Crystal  Symmetry  System  Method  Surface energy [J m-2]
Li2CuGa4  P4/mmm  (110) surface  r²SCAN  0.74
La3CSb(100) slab  P4/mbm, no. 127  -  r²SCAN  0.71
hafnium ruthenium telluride (HfRuTe)  F-43m, no. 216  (100)-oriented surface  r2SCAN+rVV10  1.96
AlSi4C4N(170) slab  Cmc21, no. 36  -  r²SCAN  2.67